At the B2GP-PLYP-D3(BJ)//ωB97X-D3(BJ) level, dissociative electron attachment to gas-phase Co(SiH₃)(CO)₃ producing Co(CO)₃⁻ and SiH₃ (remark: not checked against measurements; the double hybrid and the other functionals disagree) shows a thermochemical onset at 0 K of -0.84 eV.